According to ωB97M-V/SMD//B3LYP-D4 with no outer waters, aqueous [PbF2(OH)]⁻ (trigonal pyramidal, singlet) has a Wiberg bond order from Pb to F of 0.40 and a Wiberg bond order from Pb to hydroxide of 0.54.